Simulation summary

β-Si₃N₄(0001) functionalized with NH₂ at 6.0/nm² and NH at 6.0/nm², band of the antisymmetric N-H stretch of weakly hydrogen-bonded NH2 bonded to Si (the lower in wavenumber of 2 such; 2 modes per cell) at the reacting site after the step N-H* + HfI4 → N-HfI3* + HI, 1.5 nm² cell
functional: rev-vdW-DF2
remark: the product may have lower forms
mean bond length ⟨r⟩ of the stretching bonds: 1.022 angstrom

amorphous SiO₂ with a surface OH density of 4.1 nm⁻², band of the Si-O stretch of OH bonded to Si (the lower in wavenumber of 2 such; one mode per cell) at the reacting site after the step O-H* + SiMe3(NMe2) → O-SiMe2(NMe2)* + CH4, 1.5 nm² cell
functional: r2SCAN+rVV10
remark: one small patch, and a learned potential made the glass; the product may have lower forms
mean bond length ⟨r⟩ of the stretching bonds: 1.625 angstrom

amorphous InGaZnO₄ with a surface OH density of 6.9 nm⁻², band of the In-O stretch of O bonded to Al, Ga and In (mixed with the bend of OH bonded to Al and In; one mode per cell) at the reacting site before the step O-H* + O-AlMe2* → (O)2AlMe* + CH4 (earlier: AlMe3 monomer binds at O-H and loses Me as CH4), 1.2 nm² cell
functional: DFT (PBEsol)
remark: one small patch, and a learned potential made the glass
mean bond length ⟨r⟩ of the stretching bonds: 2.125 angstrom